Simulation summary

Formula & Space group & Case & Theory & Remark & Result \\
\hline
triclinic Nd$_8$PoO$_{31}$As$_7$F & P1 & - & r2SCAN & 4f levels left out & calculated band gap 4.6 eV \\
tetragonal AlBeCdCuTe$_4$ & I$\bar{4}$ & hydrogen at an interstitial site & the study of a defect (r²SCAN+rVV10, against HSE06's band edges) & - & defect's formation energy in mid-gap, under the growth that favours it 1.45 eV \\